[PET-OMat-S (machine-learned potential)] MnCo₃Ga₄ [P4/mmm, tetragonal]: bulk elastic modulus = 148 GPa